DFT results

transition-state theory on rev-vdW-DF2//r2SCAN+rVV10 (no better than guessing on published processes) gives the initial uptake of bis(ethylcyclopentadienyl)ruthenium with no inhibitor on pristine Ru(0001) compared to β-Si3N4(0001) bearing OH (6.0 nm⁻²) and NH (6.0 nm⁻²) (precursor at 10 Pa) (remark: this method missed its lab check on sticking probabilities; first steps on ideal surfaces, not a film's selectivity; the slab has a lower form; this approach missed its lab check on selectivity; uptake on Ru(0001) may be too high) a base-10 logarithm of the Ru(0001)-to-hydroxylated-Si3N4 uptake rate ratio at 150 °C of 22.0, a base-10 logarithm of the Ru(0001)-to-hydroxylated-Si3N4 uptake rate ratio at 250 °C of 17.6 and a base-10 logarithm of the Ru(0001)-to-hydroxylated-Si3N4 uptake rate ratio at 350 °C of 14.6.